{"compound": "HfAuGa", "space_group": "F-43m, #216", "system": "+3% equibiaxial strain in (001)", "method": "HSE06", "calculated VBM–CBM gap [eV]": 0.56}
{"compound": "half-Heusler ZrCoSb", "space_group": "F-43m", "method": "HSE06", "calculated VBM–CBM gap [eV]": 1.57}
{"compound": "PtCuGa4", "space_group": "P4/mmm, #123", "method": "rev-vdW-DF2", "calculated VBM–CBM gap [eV]": 0.00}
{"compound": "SrCu2O2", "space_group": "I41/amd, #141", "system": "+0.5% equibiaxial strain in (001)", "measured": "unstrained SrCu2O2 (tetragonal, I41/amd): band gap = 3.3 eV (direct)", "method": "AM05", "calculated VBM–CBM gap [eV]": 1.81}